First-principles data

compound & space group & case & theory & remark & result \\
\hline
hafnium oxide (HfO$_2$) & Pca2$_1$, No. 29 & vacant hafnium site (Va$_{Hf}$), net spin 0 μB at charge -2 and 1 μB at charge -3, in a metastable form at charge -2 & HISS & a lower electronic state was found; one charge is never the lowest (negative U); such values missed their lab check & relaxation energy (charge -2, from the geometry of charge -3) 3.02 eV; relaxation energy (charge -3, from the geometry of charge -2) 5.18 eV \\
one Zr atom on free-standing pristine monolayer 1T-ZrS2 & - & - & RPBE on r2SCAN+rVV10 geometries & not checked against measurements & barrier to pass through the sheet from where it lands 2.16 eV \\
gallium nitride (GaN) & - & vacant gallium site (Va$_{Ga}$), charge 0, spin 3/2, about C3v symmetry, nucleus: Ga with 4 N at 1.92 to 1.95 Å, 1.92 Å from the atom with the most spin, mean of 3 alike & DD-PBE0 on HSE06 geometries & - & quadrupole coupling eQVzz/h of ⁶⁹Ga -7.05 MHz; net spin on the atom (in its Voronoi cell) -0.002 electrons \\
reaction Ru(acac)* + H* → Ru* + Hacac* on Ru(10-11) & - & Hacac: acetylacetone (enol), acac: acetylacetonate & rev-vdW-DF2 & close to its periodic image, so may depend on the cell's size; the saddle is only one stage's, and another may be higher; DFT didn't follow the whole path & Ru-O distance in the transition state (breaking bond) 2.19 Å; O-H distance in the transition state (forming bond) 1.30 Å; magnitude of the transition state's imaginary frequency (rigid slab) 1291 cm-1; net Bader charge on the adsorbate in the transition state -0.67 e; zero-point correction to the forward barrier -0.07 eV \\
amorphous InGaZnO4 of low density (4.75 g/cm³) & - & Zn atom (bonded to 4 O at 1.92 to 2.01 Å), defect-free, quenched sample 6 & r2SCAN with semicore states & such values missed their lab check; a learned potential made the glass & quadrupole coupling C_Q of ⁶⁷Zn 25.2 MHz \\
aqueous [MoO2Cl(OH)2]²⁻ & - & trigonal bipyramidal, doublet & B3LYP-D4/C-PCM with no outer waters & - & O-H bond length of the most positive H 0.971 Å; zero-point energy 83.5 kJ/mol; coordination number of Mo 5 \\
amorphous SiO2 with 4.1 OH per nm² & - & reaction [C4H10O2Si]H* + RuO4 → [C4H10O2Si]ORuO2(OH)* at a full inhibitor layer of butyltrihydroxysilane (bound by Si(nBu)(OH)3 + H* → SiC4H11O2* + H2O; 2.8 per nm²), less one molecule per cell,, 1.45 nm² cell & r2SCAN+rVV10 & an unconfirmed saddle; one patch of a glass that a learned potential made; the slab has a lower form & Bader charge of the reacting C atom at the transition state -0.09 e; Bader charge of the reacting H atom at the transition state 0.40 e \\
polar orthorhombic (Pca21) Hf0.5Zr0.5O2 with Y on 6.25% of the cation sites, Gd on 6.25% of the cation sites and compensating vacancies on 3.12% of the O sites & - & stress-free, one quasi-random Hf14Zr14Y2Gd2O62 cell, single domain, axis 1 the long one and 3 along the polarization as counted from fluorite & r²SCAN & not checked against measurements & piezoelectric constant e33 -0.65 C/m²; piezoelectric constant e31 -0.44 C/m²; piezoelectric constant e32 -1.15 C/m²; piezoelectric constant e15 0.11 C/m²; piezoelectric constant e24 0.69 C/m² \\